Computed values

r²SCAN with HSE06 band edges predicts that a Ce atom occupying a Lu lattice site in rhombohedral LuO2Rb (space group R-3m, #166) has a (+1/0) donor level above the valence band of 3.34 eV and a (+1/0) donor level below the conduction band of 1.68 eV.

HSE06 gives a B antisite on the Al site in tetragonal AlBCu2Se4 (space group I-4, #82) a (0/-2) transition level above the valence band of 2.57 eV and a (0/-2) transition level below the conduction band of 0.07 eV.

r2SCAN gives a (100)-oriented tetragonal BBaCuLaO5 surface (space group P4bm, #100) (a half layer of O termination above O, from the bulk band edges) an EA of 4.93 eV.

r²SCAN+rVV10 predicts that a substitutionally disordered alloy of CdxZn1−xGeAs2 (x = 0.875) (space group I-42d, #122) has a volume of 24.6 Å3/atom.

r²SCAN+rVV10 with HSE06 band edges predicts that an Ag-site vacancy in tetragonal AgInMg2Se4 (space group I-42m, #121) (growth conditions giving the lowest defect formation energy) (remark: further charges may be stable) has an energy of formation for net charge +1 with the electron chemical potential at the VBM of 1.54 eV, an energy of formation for net charge 0 with the electron chemical potential at the VBM of 1.28 eV and an energy of formation for net charge -1 with the electron chemical potential at the VBM of 1.71 eV.

HSE06 gives interstitial Mn diffusion in cubic CSi (space group F-43m, #216) (3C, q = +2, unpaired electrons: 5) a 3D migration barrier of 2.53 eV.

r²SCAN+rVV10 with HSE06 band edges gives interstitial Al in hexagonal BN (growth conditions giving the lowest defect formation energy) a formation energy for EF in the middle of the band gap of 5.60 eV.

r²SCAN with HSE06 band edges gives a N atom occupying a S lattice site in orthorhombic BLi3S3 (space group Pnma, #62) (Wyckoff 8d, x = 0.08, y = 0.59, z = 0.24, optimal growth conditions for forming this defect) a formation energy for EF in the middle of the band gap of 3.03 eV.

r2SCAN predicts that a defect pair of a Mg atom occupying a Hf lattice site and a W atom occupying a Hf lattice site in monoclinic ordered Hf0.5Zr0.5O2 (space group Pc, #7) (ordered alloy) (remark: some electrons of Mg_Hf–W_Hf(-5) may be the host's own; Mg_Hf–W_Hf(-5) may not be converged; some electrons of Mg_Hf–W_Hf(-6) may be the host's own; Mg_Hf–W_Hf(-6) may not be converged) has a (-5/-6) transition level above the valence band of 4.77 eV.

r2SCAN gives a (001)-oriented tetragonal Cu4Sc3Zr surface (space group P4/mmm, #123) (Sc termination above Cu, Sc, Cu and Zr and, on the other side, Cu termination above Sc, Cu and Zr) an average surface energy of 1.76 J m⁻² and a mean tensile surface stress averaged over in-plane directions of 1.0 N/m.

r²SCAN+rVV10 with HSE06 band edges predicts that C on P's site in BaP4Te2 (space group Pnma) (site 8d at 0.07 0.01 0.46) has a (+3/+1) transition level above the valence band of 0.18 eV, a (+3/+1) transition level below the conduction band of 1.53 eV, a (+1/0) donor level above the valence band of 0.27 eV, a (+1/0) donor level below the conduction band of 1.44 eV, a (0/-1) acceptor level above the valence band of 0.54 eV and a (0/-1) acceptor level below the conduction band of 1.16 eV.

r²SCAN+rVV10 with HSE06 band edges gives interstitial H in monoclinic AgInSe3Zn (space group Cm, #8) a (+1/0) donor level above the valence band of 0.94 eV and a (+1/0) donor level below the conduction band of 0.01 eV.

r²SCAN with HSE06 band edges predicts that interstitial Y in Y6WO12 (space group R-3) (in the growth that favours it most) (remark: further charges may be stable) has a formation energy for EF in the middle of the band gap of 1.61 eV.

r²SCAN with HSE06 band edges predicts that a Zr-site vacancy in half-Heusler BiCoZr (remark: further charges may be stable) has a (0/-1) acceptor level above the valence band of 0.58 eV, a (0/-1) acceptor level below the conduction band of 0.73 eV, a (-1/-3) transition level above the valence band of 1.01 eV, a (-1/-3) transition level below the conduction band of 0.30 eV, a (-3/-4) transition level above the valence band of 1.13 eV and a (-3/-4) transition level below the conduction band of 0.18 eV.

r2SCAN gives a substitutionally disordered alloy of (CrxNb1−x)2B3 (x = 0.25) (space group Cmcm, #63) a mean magnitude of ms(Cr) inside atomic spheres of 2.07 μ_B.

r2SCAN gives the (010) surface of La2Mg4RhIr (space group Amm2) (ending in La2Mg4RhIr over La2Mg4RhIr) an isotropic surface stress f (tensile positive) of 0.8 N/m.